Simulation summary

formula	case	theory	remark	core-level Hf 4f7/2 binding-energy shift (relative to the substrate's own line) [eV]	initial-state part of the Hf 4f7/2 shift (relative to the substrate's own line) [eV]	final-state (screening) part of the Hf 4f7/2 shift (relative to the substrate's own line) [eV]
bare monoclinic-phase HfO2 (001) substrate	surface Hf atom (bonded to 6 O, and to Cl of the adsorbate; 1.1 Å below the adsorbate-free surface's top heavy atom) beside intact adsorbed TiCl4, adsorbate coverage of 0.95 per nm²	r2SCAN ΔSCF on r2SCAN+rVV10 geometries	its lab check passed, but had no case like this; the surface is metastable, as it has a lower form; at best metastable, as a reacted form is lower; less sure for a transition metal in a compound	0.44	0.40	0.04